molybdenum (321) surface with adsorbed MoO3, slab cell with a surface area of 1.11 nm² by rev-vdW-DF2 (remark: not checked against measurements) -> integral adsorption energy per adsorbate at 0.9 nm⁻² (negative if bound) -7.38 eV, integral adsorption energy per adsorbate at 3.6 nm⁻² (negative if bound) -7.50 eV, integral adsorption energy per adsorbate at 7.2 nm⁻² (negative if bound) -5.71 eV, integral adsorption energy per adsorbate at 8.1 nm⁻² (negative if bound) -5.34 eV
adlayer of CO on aluminum-terminated ZrAl3(110) with the D0₂₃ structure, slab cell with a surface area of 1.47 nm² by rev-vdW-DF2 (remark: not checked against measurements; at best metastable in rev-vdW-DF2; a forced packing, past saturation) -> integral adsorption energy per adsorbate at 14.3 nm⁻² (negative if bound) -0.55 eV, integral adsorption energy per adsorbate at 16.3 nm⁻² (negative if bound) -0.40 eV
rhodium (100) surface with adsorbed AlCl, slab cell with a surface area of 1.16 nm² by rev-vdW-DF2 (remark: not checked against measurements; a forced packing, past saturation) -> integral adsorption energy per adsorbate at 13.8 nm⁻² (negative if bound) -2.66 eV
NH3 adsorbed on the θ-phase CuAl2 (101) surface, Al/Cu-terminated, slab cell with a surface area of 1.41 nm² by optB88-vdW//rev-vdW-DF2 (remark: not checked against measurements) -> integral adsorption energy per adsorbate at 0.7 nm⁻² (negative if bound) -0.84 eV, integral adsorption energy per adsorbate at 2.8 nm⁻² (negative if bound) -0.72 eV, integral adsorption energy per adsorbate at 4.3 nm⁻² (negative if bound) -0.67 eV, integral adsorption energy per adsorbate at 5.7 nm⁻² (negative if bound) -0.53 eV, integral adsorption energy per adsorbate at 6.4 nm⁻² (negative if bound) -0.46 eV